Simulation summary

Within GGA-PBEsol, CdCu7O8 [P3m1] is found to have a N(E) within ~0.4 eV of EF of 1.032 states/eV per atom.

NaBaAgHfS4 [P-42c, No. 112] was studied in MS1, where its median energy of optical transitions equals 6.065 eV.

CaCuZn2Se4 [I-42m, No. 121] was studied in PET-OMat-S (machine-learned potential), where its shear modulus (VRH average) equals 5.86 GPa, its VRH-averaged elastic modulus E equals 16.90 GPa, its elastic stiffness constant C11 equals 54.77 GPa, its elastic stiffness constant C12 equals 45.39 GPa, its elastic stiffness constant C13 equals 45.44 GPa and its elastic stiffness constant C33 equals 63.12 GPa.

Cr2MoVN4 [P-6m2, No. 187] (-0.75% biaxial strain in the (0001) plane) was studied in vdW-DF2, where its N(E) within ~0.2 eV of EF equals 0.566 states/eV per atom, its E_strain equals 2.002 meV atom⁻¹ and its average in-plane normal stress (+ tensile, − compressive) equals -4.450 GPa.

Within GGA-PBEsol, UMn2 [Fd-3m, No. 227] (remark: doubtful) is found to have a magnetic moment of 0.63 μ_B/atom.

Fe10CoPt [P-1, No. 2] was studied in HSE06, where its N(E) within ~0.4 eV of EF equals 0.383 states/eV per atom, its spin polarisation in the vicinity of the Fermi level equals -42.29 % and its largest local magnetic moment (spin contribution) equals 3.166 Bohr magnetons.

Within r²SCAN, Ti3SiGe [Cmcm, No. 63] is found to have a heat of formation of -0.46 eV per atom.

Within GGA-PBEsol, Co3Sn2AgIn2 [R3m, No. 160] is found to have a N(E) within ~0.2 eV of EF of 0.532 states/eV per atom, a spin polarisation in the vicinity of the Fermi level of 15.04 % and a largest local magnetic moment (spin contribution) of 0.553 Bohr magnetons.